Simulation summary

Compound, Functional, Remark, Activation barrier from the adsorbed reactant [eV]
surface reaction BHCl_ads → BH_ads + Cl_ads on single-crystal Rh(211), rev-vdW-DF2, this method missed its lab check, 0.22